monoclinic gallium oxide, Ir dopant on a Ga site (Ir(Ga)), charge +1, spin 1/2, on the Ga site with 6 O at a mean 2.00 Å, about Cs symmetry, nucleus: Ir with 6 O at 1.95 to 2.04 Å, part of the defect and with the most spin | HSE (remark: transition-metal guests' couplings missed their lab check; the orbital term is left out, and may be large; the isotropic part lacks core polarization; in a test radical the isotropic part was over 25% off the all-electron value) | anisotropic ¹⁹³Ir hyperfine constant b (A∥ = a + 2b): -21.7 MHz